Calculated properties

Q: What does r²SCAN ΔSCF give for an In atom (with a share of the trapped electrons; neighbours O at 2.10, 2.12, 2.26 and 2.57 Å; nearest metal Ga at 2.72 Å; 1.48 Å from the defect) at an O vacancy with one H 3.3 Å away (charge -1; as H on metal; the missing O was bonded to 2 Ga and 1 Zn; the metals nearest to the vacant site are In at 1.5 Å, Ga at 1.8 Å, Zn at 2.1 Å, In at 3.2 Å and Ga at 3.3 Å) in amorphous In-Ga-Zn oxide (In:Ga:Zn = 1:2:1) (remark: not checked against measurements; a learned potential made the glass; metals trap two of the electrons, and in HSE06 such forms are almost never as stable as charge +1; without the cell's charged background, about 0.2 eV higher per unit of positive charge)?
A: The In 3d XPS binding energy shift vs. the mean over In atoms in the defect-free film is -0.55 eV.

Task: estimate the r²SCAN-D4//ωB97X-D3(BJ) result for gas-phase e⁻ + WOCl4(C5H5N) → WOCl4 + [C5H5N]⁺ + 2 e⁻ (py: pyridine) (remark: not checked against measurements).
Answer: thermochemical threshold at 0 K 9.79 eV

Q: What does DD-PBE0 on HSE06 geometries give for a complex of titanium substituting for magnesium and lithium substituting for magnesium in MgO (charge 0, spin 1/2, about Cs symmetry, nucleus: Mg with 6 O at 2.07 to 2.13 Å, 2.96 Å from the atom with the most spin, mean of 2 alike) (remark: the isotropic part lacks core polarization)?
A: The isotropic HFCC of magnesium-25 is -0.38 MHz and the anisotropic ²⁵Mg hyperfine coupling constant b (A∥ = a + 2b) is -0.16 MHz.

Task: estimate the r²SCAN ΔSCF on HSE06 geometries result for an O atom (bonded to 1 Al at 1.80 Å, 1 Ga at 2.00 Å and 1 In at 2.14 Å; 5.0 Å from the defect's centre; 0.1 Å into the amorphous Al2O3 from the interface) at an O vacancy (charge 0; at the interface) in a stack of Al2O3 on cation-terminated In0.5Ga0.5As(001) (remark: atoms' shifts narrowly missed their lab check; one small model of the interface; the alloy is an ordered stand-in; includes a wider rearrangement of the stack; its carriers may lie in a trap of the stack's own; atoms move off their sites).
Answer: O 1s binding energy shift relative to the average inside the defect-free amorphous Al2O3 -0.77 eV

Q: What does PBEsol on HSE06 geometries give for scandium substituting for lanthanum in A-type La2O3 (charge +1, spin 1/2, about Cs symmetry, nucleus: O with 4 La at 2.38 to 2.46 Å, 3.0 Å from the atom with the most spin, mean of 2 alike)?
A: The ¹⁷O isotropic hyperfine coupling constant is -2.00 MHz, the ¹⁷O anisotropic hfi parameter (A∥ − a)/2 is -6.91 MHz, the oxygen-17 quadrupole coupling constant (QCC) is -1.04 MHz and the spin density integrated over the atom's Voronoi cell is 0.044 electrons.

Task: estimate the ωB97X-D3(BJ) result for gaseous Ru(NH2)Cl3.
Answer: total dipole moment 4.55 D

Task: estimate the DFT (r2SCAN) result for Ru substituting for Co at the coincidence interface of B20 CoSi(001) with Ti-terminated TiN(111) (one solute atom per 1.15 nm², matched at 6:15 surface cells, rotated by 0°, TiN strained by 1.5% and -2.4%) (remark: not checked against measurements; an idealized interface, with no sites tried inside the TiN; r2SCAN probably overstates its magnetism; the host has moments that may be an artifact; the interface was relaxed in a higher electronic state).
Answer: solute segregation energy to the energetically preferred site from a substitutional site in bulk CoSi (negative if bound) -0.83 eV

Q: What does hybrid DFT (HSE06) give for In replacing Hf near the interface of an amorphous HfO2 layer on amorphous In3GaZn2O8 (a-HfO2 side, 2.1 Å from interface 1, site with 8 O nearest neighbors) (remark: one site in one model; a metastable level; this method missed its lab check)?
A: The vertical defect level above the valence band edge of amorphous In3GaZn2O8, charge state 0 to -1 is 2.14 eV, the energy gained by relaxing the defect in charge state -1 from the geometry of charge state 0 is 1.44 eV, the vertical defect level above the valence band edge of amorphous In3GaZn2O8, charge state -1 to 0 is -0.36 eV, the energy gained by relaxing the defect in charge state 0 from the geometry of charge state -1 is 1.06 eV and the ΔQ between the relaxed geometries of charge states 0 and -1 is 5.3 amu^½ Å.

Task: estimate the DFT (r2SCAN) result for a Ga atom (bonded to 4 O; 3.87 Å from the defect) at an O vacancy (charge 0; the missing O was bonded to 3 In; nearest metals In at 1.6 Å, In at 1.8 Å, In at 2.3 Å, Ga at 3.6 Å and In at 3.8 Å) in amorphous In-Ga-O with In:Ga = 3:1 (remark: not checked against measurements; a learned potential made the glass; with the core hole its sign may differ).
Answer: initial-state chemical shift of the Ga 1s binding energy from its mean in the defect-free film 0.03 eV and ΔE_B(Ga 1s, initial state) with respect to the same site in the defect-free cell -0.01 eV

Task: estimate the LAK on r²SCAN geometries result for an In atom (bonded to 5 O and 1 H; to 5 O without the defect; 1.98 Å from the defect) at interstitial H (charge -1; as H on metal; nearest metals Zn at 1.7 Å, In at 2.0 Å, Zn at 2.5 Å, Zn at 3.2 Å and In at 3.3 Å) in amorphous In-Zn-O with In:Zn = 5:1 (remark: such values missed their lab check, which had only other elements; a learned potential made the glass; usually not the lowest form at this charge).
Answer: ¹¹⁵In quadrupolar coupling constant C_Q -131 MHz

Task: estimate the ωB97M-V//r²SCAN+rVV10 result for the reaction N-H* + N-Ta(NH2)4* → (N)2Ta(NH2)3* + NH3 (condensation; following N-H* + TaCl5 → N-TaCl4* + HCl and then N-TaCl4* + NH3 → N-TaCl3(NH2)* + HCl and then N-TaCl3(NH2)* + NH3 → N-TaCl2(NH2)2* + HCl and then N-TaCl2(NH2)2* + NH3 → N-TaCl(NH2)3* + HCl and then N-TaCl(NH2)3* + NH3 → N-Ta(NH2)4* + HCl; the grafted Ta is bonded to one N of the surface) on AlN (10-10) surface, NH2:Al = 1:1 and H:N = 1:1 in the top layer, NH2 on Al and H on N (cell cross-section 0.93 nm² parallel to the surface) (remark: not checked against measurements; a surface group had already gained or lost an atom, unlike in the equation; the path ends above the lowest product, and the step's own rise may be far lower; the starting fragment isn't quite the equation's).
Answer: overall energy barrier including desorption (largest rise from any state to a later one) 1.22 eV

Q: What does r²SCAN+rVV10 give for a 5-layer stack of H-MoTe2 in AbA CaC AbA BcB CaC stacking (bottom-up stacking notation, uppercase anions)?
A: The interplanar spacing across the van der Waals gap between layers 1 and 2 from the bottom is 3.565 Å, the interplanar spacing across the van der Waals gap between layers 2 and 3 from the bottom is 3.558 Å, the interplanar spacing across the van der Waals gap between layers 3 and 4 from the bottom is 3.555 Å and the interplanar spacing across the van der Waals gap between layers 4 and 5 from the bottom is 3.565 Å.

Q: What does rev-vdW-DF2 give for cyclo[C(O)CH2CH2CHCHCH2CH2CH]_ads → cyclo[C(O)CH2CH2CCHCH2CH2CH]_ads + H_ads at the platinum (111) surface (remark: this method missed its lab check)?
A: The activation barrier relative to the adsorbed reactant is 0.66 eV.

Q: What does r²SCAN ΔSCF on r²SCAN+rVV10 geometries give for a Si atom (in C4H12NO3Si; bonded to O, N and C, and to O of the surface) of the adsorbed product of the step O-SiMe2(NMe2)* + O3 → O-SiMe(NMe2)(OOOMe)* (earlier: SiMe2(NMe2)2 binds at O-H and loses NMe2 as HNMe2) on α-cristobalite SiO2(101) slab with single (Q3) silanols at a coverage of 4.9 nm⁻² (surface coverage 0.61 nm⁻²) (remark: not checked against measurements; the product may have lower forms)?
A: The ΔE_b(Si 2p3/2) vs. gas-phase (CH3)2Si[N(CH3)2]2 (Si bonded to 2 N and 2 C) is 1.43 eV, the initial-state part of the Si 2p3/2 shift (relative to Si bonded to 2 N and 2 C in gaseous SiMe2(NMe2)2) is 1.82 eV and the final-state (screening) part of the Si 2p3/2 shift (relative to Si bonded to 2 N and 2 C in gaseous SiMe2(NMe2)2) is -0.39 eV.

Q: What does RPBE on r²SCAN geometries give for Bi at an Ta site in a-Ta50Si20N30 (site-averaged) (remark: not checked against measurements; a learned potential made the glass; some hops end in hardly any well; some hops differ from the host atom's; only 2 sites gave a value; sites were chosen for an easy hop of the host's atom)?
A: The Q − Q_self for the vacancy hop, with Ta as the self-diffusing atom (barrier difference less binding) is -2.18 eV.

Q: What does rev-vdW-DF2 give for Al(CH3)Cl/NiAl(100) (Al-terminated)?
A: The d_min(Al_ads-Al_surf) is 2.60 Å, the shortest adsorbate-to-substrate Cl–Al bond distance is 2.31 Å, the intra-adsorbate Al–C bond length is 1.96 Å, the intra-adsorbate C–H bond length is 1.10 Å and the intra-adsorbate Al–Cl bond length is 2.43 Å.

Task: estimate the DFT (PBEsol) result for C diffusion along the coherent interface of Ir(111) with Ru(0001) (1:1 surface unit cells, twist angle 0°, in-plane strain in Ru of 0.5% and 0.5%) (remark: the same calculation in r2SCAN missed its lab check; an idealized interface).
Answer: relative energy of substitutional C, referenced to the most stable C state there 2.10 eV and interstitial C energy relative to the most stable C site there 0.00 eV

Q: What does DFT (r2SCAN) give for V_N with H added near the fully strained Al0.25Ga0.75N/GaN(0001) interface (1.6 Å into the Al0.25Ga0.75N from interface 2, the N face, (000-1), of GaN against Al0.25Ga0.75N) (remark: one site in one model; the passivant doesn't stay bonded at the defect; not checked against measurements)?
A: The reaction energy ΔE of passivation by atom exchange with H2 molecules, for a Fermi level in the middle of the GaN band gap (ΔE < 0 if exothermic) is 0.18 eV.

Q: What does hybrid DFT (HSE06) give for an As vacancy with added O near the interface of Al2O3 on As-terminated GaAs(001) (0.7 Å into the GaAs from interface 1, the upper As-terminated (001) face of GaAs against Al2O3) (remark: one site in one model; a metastable level; this method missed its lab check)?
A: The 0/-1 CTL relative to the GaAs VBM is 0.29 eV.

Task: estimate the ωB97M-V//ωB97X-D3(BJ) result for the gas-phase dissociation SbCl3(py)⁻ (in loosely held pieces) → SbCl2(py) + Cl⁻ (py: pyridine) (remark: not checked against measurements).
Answer: dissociation energy (T = 0 K) 1.55 eV

Q: What does binary-encounter-Bethe (BEB) theory on G0W0 levels//ωB97X-D3(BJ) give for gaseous SnEt3Cl (name: chlorotriethyltin) (remark: this method missed its lab check)?
A: The maximum total electron ionization cross section σ_max is 26.2 Å².

Q: What does DD-PBE0 on HSE06 geometries give for a complex of antisite gallium on the arsenic sublattice and antisite gallium on the arsenic sublattice in GaAs (charge -1, spin 1/2, about C1 symmetry, nucleus: As with 4 Ga at 2.45 to 2.47 Å, 3.99 Å from the atom with the most spin) (remark: sensitive to the k-mesh)?
A: The ⁷⁵As NQCC is -9.79 MHz and the spin density integrated over the atom's Voronoi cell is 0.041 electrons.

Q: What does RPBE-D3//r²SCAN+rVV10 give for SiCl2 adsorbed on the clean m-ZrO2(-111) surface (not dissociated, surface concentration 0.75E14 cm-2) (remark: not checked against measurements)?
A: The adsorption energy (negative if bound) is -2.44 eV.

Q: What does RPBE//rev-vdW-DF2 give for CF3CO* → CCF3* + O* on Rh(100)?
A: The activation barrier relative to the adsorbed reactant is 1.02 eV.

Q: What does HSE06-D3(BJ)//r²SCAN+rVV10 give for the reaction Cl* → Cl(g) (desorption of a radical) at a surface Ga atom on otherwise clean GaAs(111)A-2×2 (a neighbouring As bears nothing, 1.66 nm² cell) (remark: not checked against measurements)?
A: The E_des is 2.80 eV.

Task: estimate the PBE0-D3(BJ)/SMD//B3LYP-D4 result for the aqueous oxidation of the Si-H bond of SiF3-H by H2O2 with F⁻ (3 further explicit waters, etchant at 1 mol/L, its parts already together, multistep oxidation) (remark: this method missed its lab check).
Answer: relative Gibbs energy of the pre-reactive complex (25 °C, separated reactants as zero) 21.4 kJ/mol, free-energy difference at 25 °C (first intermediate, an adduct, minus separated reactants) 2.4 kJ/mol, ΔG‡ of TS2 (Si–O bond making with H transfer, 25 °C) measured from the separated reactants 28.4 kJ/mol, Gibbs free energy change from the separated reactants to the second intermediate, an adduct, at 25 °C 6.7 kJ/mol, Gibbs energy ΔG of the Si–O bond-breaking transition state TS3 at 25 °C referenced to infinitely separated reactants 12.3 kJ/mol and Gibbs free energy change for forming the third intermediate (adduct) from the isolated reactants at 25 °C -3.8 kJ/mol

Q: What does LAK on r²SCAN geometries give for P-doped ZnSe (F-43m, 6.9×10²⁰ cm⁻³, 3.12% of Se sites substituted) (non-SOC calculation, ordered array of neutral impurities, host at its undoped r2SCAN lattice constants) (remark: the same calculation in HSE06 missed its lab check)?
A: The increase in the optical absorption threshold energy is 0.194 eV, the hole optical effective mass is 0.740 mₑ and the unscreened plasma energy ħω_p is 1.13 eV.

Q: What does r²SCAN+rVV10//rev-vdW-DF2 give for the reaction Mo(acac)3* → Mo(CH3C(O)CC(CH3)O)(acac)2* + H* on Mo(110) precovered with 4.6 CH3 per nm² (1.75 nm² cell, acac: acetylacetonate) (remark: the same calculation in rev-vdW-DF2 missed its lab check on clean surfaces' barriers)?
A: The activation barrier relative to the adsorbed reactant is 0.62 eV and the ΔE_a,app (covered − clean), with gas-phase reference states is 3.50 eV.

Task: estimate the r²SCAN+rVV10 on r²SCAN geometries result for one impact of a neutral 35 eV Ar atom on rearranged a-Si3N4 + F + NH system (incident along the surface normal, on a trajectory passing 1.77 Å from the H atom 0.7 Å above the top and 1.30 Å from the N atom at the top, substrate at 0 K) (remark: not checked against measurements; a longer run might end differently; one trajectory, not a mean; a learned potential made the glass).
Answer: energy of the relaxed post-impact slab and all outgoing species at rest, relative to the initial slab plus the isolated projectile 0.67 eV

Q: What does r²SCAN with half a core hole give for an O atom (neighbours Ga at 1.80 Å (which has 4 O), In at 2.09 Å (5 O), In at 2.15 Å (5 O); 3.24 Å from the defect) at an O vacancy (charge +2; the missing O was bonded to 2 Ga and 1 Zn; nearest metals Ga at 1.7 Å, Ga at 2.3 Å, Zn at 2.5 Å, Ga at 3.4 Å and Zn at 3.7 Å) in amorphous In-Ga-Zn oxide (In:Ga:Zn = 2:3:1) (1 eV broadening, energy scale calibrated to ZnO's measured peak) (remark: not checked against measurements; a learned potential made the glass; includes a lasting rearrangement of the glass)?
A: The cross section at the 1st of 4 maxima in the O K-edge NEXAFS spectrum is 0.95 Mb, the absolute height of the 2nd of 4 peaks in the oxygen K-edge absorption spectrum is 0.99 Mb, the σ_peak (O K-edge XAS, peak 3 of 4) is 0.80 Mb and the O K-edge absorption cross section at the 4th of 4 peaks is 0.54 Mb.

Q: What does DFT (r2SCAN) give for an O atom (bonded to 1 In, 1 Ga and 1 Zn; to 2 In and 1 Ga without the defect; 1.65 Å from the defect) at an O vacancy (charge +2; the missing O was bonded to 2 In and 2 Zn; nearest metals Zn at 2.1 Å, In at 2.2 Å, In at 2.3 Å, Zn at 2.5 Å and Ga at 2.7 Å) in amorphous InGaZnO4 (cooled at 3 K/ps) (remark: not checked against measurements; a learned potential made the glass; includes a lasting rearrangement of the glass; without the cell's charged background, about 0.2 eV higher per unit of positive charge; with the core hole its sign may differ)?
A: The initial-state chemical shift of the O 1s binding energy from its mean in the defect-free film is 0.06 eV and the ΔE_B(O 1s, initial state) with respect to the same site in the defect-free cell is 0.45 eV.

Q: What does ωB97M-V/SMD//B3LYP-D4 give for the aqueous oxidation of the Si-Si bond of Si(SiH3)(OH)2-SiH3 (a cluster model of silicon) by HO2⁻ (1 further explicit water, etchant at 1 mol/L, multistep oxidation) (remark: this method missed its lab check; with so few waters the separated reactants lie too high, so the etchant seems too reactive)?
A: The electronic energy of the reactant complex relative to the isolated reactants is -67.7 kJ/mol, the adduct-intermediate electronic energy measured from the reactants at infinite separation is -75.3 kJ/mol, the ΔE(TS2) relative to separated reactants, Si-O formation with Si-Si and O-O cleavage and H transfer is -56.0 kJ/mol and the relative electronic energy of the product complex (separated reactants set to zero) is -621.5 kJ/mol.